First-principles data

DFT (PBEsol) predicts that arsenic replacing sulfur (2-fold site) in SrB₂S₄ (R-3, No. 148) (1 in 24) has a net spin moment of the cell of 1 μB and a largest spin moment on one atom of 0.193 μB. r2SCAN+D3(BJ) gives tantalum replacing silver in AgNCO (P2₁/m, No. 11) (1 in 8) a net spin moment of the cell of 2 μB. DFT (LDA) predicts that neutral gallium on the antimony site (next to 2 Al and 2 Ga) in ordered Ga₀.₇₅Al₀.₂₅Sb (C222₁, No. 20) (32-atom cell) (remark: doubtful) has a net spin moment of the cell of 0.000 μB and a largest spin moment on one atom of 0.000 μB. r2SCAN+D3(BJ)-ATM gives rhenium replacing magnesium in chalcopyrite magnesium silicon diphosphide (I-42d, No. 122) (25% Re) (remark: doubtful) a net spin moment of the cell of 0.417 μB and a largest spin moment on one atom of 0.155 μB. DFT (r2SCAN) gives a neutral phosphorus vacancy defect (site 6 of 6) in InAl₃B₂P₆ (P3m1, No. 156) (36-atom cell) a net spin moment of the cell of 1 μB and a largest spin moment on one atom of 0.140 μB. r2SCAN+D3(BJ) predicts that sodium replacing calcium in ilmenite-type calcium metastannate (1 in 8) has a net spin moment of the cell of 1 μB and a largest spin moment on one atom of 0.085 μB. DFT (r2SCAN) predicts that Co substituting for Zr in c-Zr3N4 (I-43d) (1 in 12) (remark: doubtful) has a net spin moment of the cell of 3 μB and a largest spin moment on one atom of 2.318 μB. PBEsol+D3(BJ) gives bromine replacing oxygen (site 2 of 4) in SiO₂ (silicon(IV) oxide) (Cc, No. 9) (1 in 24) a net spin moment of the cell of 1 μB and a largest spin moment on one atom of 0.492 μB. DFT (r2SCAN) predicts that Mg substituting for Li in LiO (C2/m) (1 in 24) has a net spin moment of the cell of 1 μB and a largest spin moment on one atom of 0.472 μB. SCAN+rVV10 gives nitrogen replacing oxygen (2-fold site) in Ag₃AsO₄ (trisilver arsenate) (P-1, No. 2) (1 in 16) (remark: doubtful) a net spin moment of the cell of 1 μB. r2SCAN+rVV10 predicts that zinc on a lattice site (site 1 of 2) in graphite (carbon) (P6₃/mmc, No. 194) (1 in 48) (remark: doubtful: the moment doesn't fit the electron count, so bands are partly filled on this k-mesh) has a net spin moment of the cell of 1.556 μB and a largest spin moment on one atom of 0.147 μB. r2SCAN+D4 predicts that a neutral gallium vacancy defect (next to 4 As) in InGa₂N₂As (P3m1, No. 156) (48-atom cell) (remark: doubtful) has a net spin moment of the cell of 0.333 μB and a largest spin moment on one atom of 0.052 μB. AM05 gives a neutral hydrogen vacancy defect (4-fold site) in BaCa₂Ti₂H₁₄ (I4/mmm, No. 139) (38-atom cell) a net spin moment of the cell of 0.999 μB and a largest spin moment on one atom of 0.333 μB. DFT (r2SCAN) predicts that V substituting for Si in Cu2CdSiS4 (Pmn21) (1 in 4) has a net spin moment of the cell of 1 μB and a largest spin moment on one atom of 1.162 μB. DFT (PBEsol) gives antimony replacing lead (site 1 of 2) in KNaPb₂Br₆ (R3, No. 146) (1 in 6) (remark: doubtful: the moment doesn't fit the electron count, so bands are partly filled on this k-mesh) a net spin moment of the cell of 0.778 μB and a largest spin moment on one atom of 0.274 μB. DFT (r2SCAN) predicts that Ni substituting for Co in NbCoSi (F-43m) (1 in 16) (remark: doubtful: the moment doesn't fit the electron count, so bands are partly filled on this k-mesh) has a net spin moment of the cell of 0.555 μB and a largest spin moment on one atom of 0.063 μB. DFT (r2SCAN) predicts that tellurium replacing iodine in RbAgI₂ (I-4m2, No. 119) (1 in 18) has a net spin moment of the cell of 1 μB and a largest spin moment on one atom of 0.438 μB. BEEF-vdW predicts that silver replacing zinc in Mg₄Zn₃O₇ (R3, No. 146) (1 in 6) has a net spin moment of the cell of 0.999 μB and a largest spin moment on one atom of 0.357 μB. DFT (PBEsol) predicts that V substituting for Sn in Cd2SnSe4 (I-4) (1 in 5) has a net spin moment of the cell of 0.979 μB and a largest spin moment on one atom of 0.863 μB. DFT (PBEsol) predicts that niobium replacing indium in InGaS₃ (P6₁, No. 169) (1 in 6) has a net spin moment of the cell of 2 μB and a largest spin moment on one atom of 1.018 μB. DFT (PBEsol) predicts that a neutral lithium interstitial defect in RbHgTlCl₆ (P312, No. 149) (27-atom cell) (remark: doubtful: the moment doesn't fit the electron count, so bands are partly filled on this k-mesh) has a net spin moment of the cell of 0.750 μB and a largest spin moment on one atom of 0.074 μB. DFT (r2SCAN) gives ruthenium replacing tungsten in tetragonal barium tungsten oxide (1 in 4) a net spin moment of the cell of 2 μB and a largest spin moment on one atom of 0.926 μB. DFT (LDA) predicts that tellurium replacing bromine in NaHClBr (Cm, No. 8) (1 in 9) has a net spin moment of the cell of 1 μB and a largest spin moment on one atom of 0.343 μB. HSE12 gives neutral manganese on the chromium site in a sheet of MnCr₂O₈ (33-atom cell) a net spin moment of the cell of 10 μB and a largest spin moment on one atom of 2.767 μB.